With HSE06 (partly with r2SCAN force constants) + T-matrix and Boltzmann transport, we obtain for the Sr_Ga defect in β-Ga2O3 (C2/m, No. 12) (q = -1 defects on Ga(oct) sites at 1E20/cm³, excl. free-carrier scattering) (remark: the same calculation in r2SCAN missed its lab check on dopants that give free carriers; the defect's scattering is probably a little low) an avg. phonon-defect relaxation rate 1/τ_def (f = 1.5 THz) of 4.8 ns⁻¹, an avg. phonon-defect relaxation rate 1/τ_def (f = 2 THz) of 61 ns⁻¹, an avg. phonon-defect relaxation rate 1/τ_def (f = 3 THz) of 72 ns⁻¹, an avg. phonon-defect relaxation rate 1/τ_def (f = 4 THz) of 93 ns⁻¹ and an avg. phonon-defect relaxation rate 1/τ_def (f = 6 THz) of 74 ns⁻¹. With HSE06 (partly with r2SCAN force constants) + T-matrix and Boltzmann transport, we obtain for Te on Si's site in diamond cubic Si (Fd-3m) (neutral, 1e20 defects/cm³) (remark: the same calculation in r2SCAN missed its lab check; rough, as its electronic state depends on the k-points; the force constants are rough) an avg. phonon-defect relaxation rate 1/τ_def (f = 1 THz) of 0.82 ns⁻¹, an avg. phonon-defect relaxation rate 1/τ_def (f = 1.5 THz) of 7.2 ns⁻¹, an avg. phonon-defect relaxation rate 1/τ_def (f = 2 THz) of 130 ns⁻¹, an avg. phonon-defect relaxation rate 1/τ_def (f = 3 THz) of 100 ns⁻¹, an avg. phonon-defect relaxation rate 1/τ_def (f = 4 THz) of 130 ns⁻¹ and an avg. phonon-defect relaxation rate 1/τ_def (f = 6 THz) of 140 ns⁻¹. With r2SCAN + T-matrix and Boltzmann transport, we obtain for the Ga_Be defect in wurtzite BeO (P6_3mc, No. 186) (defects of charge -1 at 1 × 10²⁰ cm⁻³, no scattering by free electrons or holes) (remark: this method missed its lab check on dopants that give free carriers; the defect's scattering is probably a little low) an avg. phonon-defect relaxation rate 1/τ_def (f = 3 THz) of 310 ns⁻¹, an avg. phonon-defect relaxation rate 1/τ_def (f = 4 THz) of 100 ns⁻¹, an avg. phonon-defect relaxation rate 1/τ_def (f = 6 THz) of 120 ns⁻¹, an avg. phonon-defect relaxation rate 1/τ_def (f = 8 THz) of 180 ns⁻¹, an avg. phonon-defect relaxation rate 1/τ_def (f = 12 THz) of 180 ns⁻¹ and an avg. phonon-defect relaxation rate 1/τ_def (f = 16 THz) of 210 ns⁻¹. Calculations on the Er_Ga defect in ZnInGaO4 (R3m, No. 160) (ordered approximant, 1×10²⁶ neutral defects/m³) with HSE06 (partly with r2SCAN force constants) + T-matrix and Boltzmann transport (remark: the same calculation in r2SCAN missed its lab check; the real, disordered material conducts heat much less well) yield an avg. phonon-defect relaxation rate 1/τ_def (f = 1 THz) of 0.32 ns⁻¹ and an avg. phonon-defect relaxation rate 1/τ_def (f = 1.5 THz) of 2.7 ns⁻¹. With HSE06 (partly with r2SCAN force constants) + T-matrix and Boltzmann transport, we obtain for Pd on Mg's site in MgO (Fm-3m) (neutral, 2 unpaired electrons, 1e20 defects/cm³) (remark: the same calculation in r2SCAN missed its lab check; leaves out scattering by the defect's spin or reorientation) an avg. phonon-defect relaxation rate 1/τ_def (f = 2 THz) of 1.4 ns⁻¹, an avg. phonon-defect relaxation rate 1/τ_def (f = 3 THz) of 10 ns⁻¹, an avg. phonon-defect relaxation rate 1/τ_def (f = 4 THz) of 78 ns⁻¹, an avg. phonon-defect relaxation rate 1/τ_def (f = 6 THz) of 130 ns⁻¹, an avg. phonon-defect relaxation rate 1/τ_def (f = 8 THz) of 46 ns⁻¹ and an avg. phonon-defect relaxation rate 1/τ_def (f = 12 THz) of 100 ns⁻¹. Calculations on the Au_C defect in zinc-blende SiC (defects of charge +1 at 1 × 10²⁰ cm⁻³, no scattering by free electrons or holes) with HSE06 (partly with r2SCAN force constants) + T-matrix and Boltzmann transport (remark: the same calculation in r2SCAN missed its lab check on dopants that give free carriers; the defect's scattering is probably a little low; rough, as its electronic state depends on the k-points; the force constants are rough) yield an avg. phonon-defect relaxation rate 1/τ_def (f = 2 THz) of 14 ns⁻¹, an avg. phonon-defect relaxation rate 1/τ_def (f = 3 THz) of 710 ns⁻¹, an avg. phonon-defect relaxation rate 1/τ_def (f = 4 THz) of 54 ns⁻¹, an avg. phonon-defect relaxation rate 1/τ_def (f = 6 THz) of 64 ns⁻¹, an avg. phonon-defect relaxation rate 1/τ_def (f = 8 THz) of 140 ns⁻¹ and an avg. phonon-defect relaxation rate 1/τ_def (f = 12 THz) of 140 ns⁻¹. Calculations on Ge on Zn's site in zinc-blende ZnSe (F-43m) (charge +2, no free-carrier scattering, 1e20 defects/cm³) with PBEsol (partly with r2SCAN force constants) + T-matrix and Boltzmann transport (remark: the same calculation in r2SCAN missed its lab check on dopants that give free carriers; the defect's scattering is probably a little low; the change in the bonds probably reaches beyond the atoms calculated) yield an avg. phonon-defect relaxation rate 1/τ_def (f = 0.5 THz) of 0.021 ns⁻¹, an avg. phonon-defect relaxation rate 1/τ_def (f = 1 THz) of 0.37 ns⁻¹, an avg. phonon-defect relaxation rate 1/τ_def (f = 1.5 THz) of 9.1 ns⁻¹, an avg. phonon-defect relaxation rate 1/τ_def (f = 2 THz) of 59 ns⁻¹ and an avg. phonon-defect relaxation rate 1/τ_def (f = 3 THz) of 28 ns⁻¹. With PBEsol (partly with r2SCAN force constants) + T-matrix and Boltzmann transport, we obtain for the Co_C defect in C (Fd-3m, No. 227) (defect conc. 1E20/cm3, q = -2, 3 unpaired e⁻, excl. free-carrier scattering) (remark: the same calculation in r2SCAN missed its lab check on dopants that give free carriers; leaves out scattering by the defect's spin or reorientation; from a small supercell, whose images affect the defect strongly) an avg. phonon-defect relaxation rate 1/τ_def (f = 4 THz) of 1.5 ns⁻¹, an avg. phonon-defect relaxation rate 1/τ_def (f = 6 THz) of 23 ns⁻¹, an avg. phonon-defect relaxation rate 1/τ_def (f = 8 THz) of 690 ns⁻¹, an avg. phonon-defect relaxation rate 1/τ_def (f = 12 THz) of 69 ns⁻¹, an avg. phonon-defect relaxation rate 1/τ_def (f = 16 THz) of 140 ns⁻¹ and an avg. phonon-defect relaxation rate 1/τ_def (f = 24 THz) of 110 ns⁻¹. Calculations on As on Te's site in ZnTe (F-43m) (charge -1, no free-carrier scattering, 1e20 defects/cm³) with PBEsol (partly with r2SCAN force constants) + T-matrix and Boltzmann transport (remark: the same calculation in r2SCAN missed its lab check on dopants that give free carriers; the defect's scattering is probably a little low) yield an avg. phonon-defect relaxation rate 1/τ_def (f = 0.5 THz) of 0.025 ns⁻¹, an avg. phonon-defect relaxation rate 1/τ_def (f = 1 THz) of 0.69 ns⁻¹, an avg. phonon-defect relaxation rate 1/τ_def (f = 1.5 THz) of 9.4 ns⁻¹ and an avg. phonon-defect relaxation rate 1/τ_def (f = 2 THz) of 16 ns⁻¹. Calculations on the Pt_Zn defect in wurtzite ZnO (P6_3mc, No. 186) (q = 0, 2 unpaired spins, Pt displaced off-site, Nd = 1×10²⁰ cm⁻³) with HSE06 (partly with r2SCAN force constants) + T-matrix and Boltzmann transport (remark: the same calculation in r2SCAN missed its lab check; leaves out scattering by the defect's spin or reorientation) yield an avg. phonon-defect relaxation rate 1/τ_def (f = 1.5 THz) of 23 ns⁻¹, an avg. phonon-defect relaxation rate 1/τ_def (f = 2 THz) of 95 ns⁻¹, an avg. phonon-defect relaxation rate 1/τ_def (f = 3 THz) of 52 ns⁻¹ and an avg. phonon-defect relaxation rate 1/τ_def (f = 4 THz) of 51 ns⁻¹. Calculations on O on Sb's site in zinc-blende GaSb (F-43m) (charge -1, O relaxed off the site, no free-carrier scattering, 1e20 defects/cm³) with PBEsol (partly with r2SCAN force constants) + T-matrix and Boltzmann transport (remark: the same calculation in r2SCAN missed its lab check on dopants that give free carriers; the defect's scattering is probably a little low; from a small supercell, whose images affect the defect strongly; the host's gap nearly or wholly closes in this functional; sensitive to a small gap between the defect's levels) yield an avg. phonon-defect relaxation rate 1/τ_def (f = 0.5 THz) of 0.79 ns⁻¹, an avg. phonon-defect relaxation rate 1/τ_def (f = 1 THz) of 33 ns⁻¹, an avg. phonon-defect relaxation rate 1/τ_def (f = 1.5 THz) of 73 ns⁻¹, an avg. phonon-defect relaxation rate 1/τ_def (f = 2 THz) of 110 ns⁻¹ and an avg. phonon-defect relaxation rate 1/τ_def (f = 3 THz) of 50 ns⁻¹.